First-principles data

R3m InGaZnO₄ with 25% of the Ga atoms replaced by Si (3.1×10²¹ cm⁻³) (crystal with Ga and Zn in separate layers, periodic array of neutral dopants, at the undoped r2SCAN lattice, no spin-orbit coupling) was studied in r²SCAN (remark: the same calculation in HSE06 missed its lab check), where its calculated shift in bandgap energy from the undoped to the doped crystal (host-like band edges) equals 0.003 eV.